First-principles data

tetragonal HfTiN$_{2}$(100) slab in P4/mmm, top layer half a layer of HfN, then TiN / r²SCAN / work function: 2.2 eV
orthorhombic TaMnP(100) slab in Pnma, top layer Mn, then P / r²SCAN / work function: 3.8 eV
hexagonal LaNiZn(0001) slab in P-62m, top layer Ni$_{2}$Zn$_{3}$, then La$_{3}$Ni / r²SCAN / work function: 4.0 eV
Ti2GaN in P63/mmc, (10-11) surface, ending in N over Ga / r²SCAN / work function: 4.3 eV
orthorhombic Y$_{3}$MgAgAu$_{2}$Ga$_{2}$(011) slab in Amm2, top layer Ga, then Au / r²SCAN / work function: 4.3 eV
tetragonal Mg$_{2}$Ir$_{5}$GaB$_{2}$(100) slab in P4/mbm, top layer Mg, then Ir / r²SCAN / work function: 4.6 eV
ScFe4Al8 in I4/mmm, (101) surface, ending in Al over ScFe2Al2 / r²SCAN / work function: 4.2 eV
tetragonal W$_{2}$Ga$_{5}$(100) slab in P4/mbm, top layer half a layer of Ga, then Ga and Ga / r²SCAN / work function: 4.8 eV
tetragonal NiPt$_{5}$(001) slab in P4/mmm, top layer Pt, then Pt and Ni / r²SCAN / work function: 5.8 eV
Heusler Ni$_{2}$MnSb(110) slab in Fm-3m, top layer Ni$_{2}$MnSb, then Ni$_{2}$MnSb / r²SCAN / work function: 4.4 eV
hexagonal HfCo$_{6}$Ge$_{6}$(0001) slab in P6/mmm, top layer half a layer of Ge, then Ge / r²SCAN / work function: 4.9 eV
tetragonal SrMnRuAs$_{2}$(103) slab in I-4m2, top layer Ru, then As / r²SCAN / work function: 4.0 eV
Cr$_{2}$AlC MAX phase(10-11) slab in P6$_{3}$/mmc, top layer Cr, then C / r²SCAN / work function: 4.1 eV
Laves phase U$_{2}$Fe$_{3}$Ge(10-11) slab in P6$_{3}$/mmc, top layer half a layer of U, then UFe / r²SCAN / work function: 3.4 eV
trigonal Fe$_{5}$Si(0001) slab in P-3m1, top layer half a layer of Fe, then Fe and Fe / r²SCAN / work function: 4.0 eV
tetragonal Ta$_{2}$CrB$_{2}$(100) slab in P4/mbm, top layer B, then Ta / r²SCAN / work function: 4.2 eV
A15 Nb$_{3}$Au(100) slab, top layer Nb, then Nb$_{2}$Au / r²SCAN / work function: 3.7 eV
TiRu4Al3 in I4/mmm, (100) surface, ending in TiRu4Al3 over TiRu4Al3 / r²SCAN / work function: 4.7 eV
Al7Au3Nd in R-3c, rhombohedral, (01-12) facet, Al-terminated, with Al and AuAl beneath / r²SCAN / work function: 4.0 eV
orthorhombic ZrFe$_{4}$Si$_{2}$(100) slab in Pnnm, top layer Zr, then Fe / r²SCAN / work function: 3.4 eV
tetragonal Mn$_{5}$Si$_{2}$(001) slab in P4$_{1}$2$_{1}$2, top layer Mn (out of MnSi), then 2 Mn, MnSi and 2 Mn / r²SCAN / work function: 4.0 eV
MnTa2Se6 in C2/m, (40-1) surface, ending in Se over Ta / r2SCAN+rVV10 / work function: 5.2 eV
orthorhombic Zr$_{2}$S(110) slab in Pnnm, top layer Zr$_{2}$S, then Zr / r²SCAN / work function: 3.8 eV
tetragonal DyZn$_{12}$(110) slab in I4/mmm, top layer half a layer of Zn, then 2 Zn and 2 Zn / r²SCAN / work function: 4.5 eV